First-principles data

With r2SCAN+rVV10//rev-vdW-DF2, we obtain for the reaction MoO(acac)2(OH)* → MoO(acac)2* + OH* on Mo(110) (acac: acetylacetonate) (remark: the same calculation in rev-vdW-DF2 missed its lab check) an activation energy from the adsorbed reactant of 0.82 eV. With optB88-vdW//rev-vdW-DF2, we obtain for CCN(a) → CN(a) + C(a) on the ruthenium (0001) surface (remark: the same calculation in rev-vdW-DF2 missed its lab check) an activation energy from the adsorbed reactant of 0.93 eV.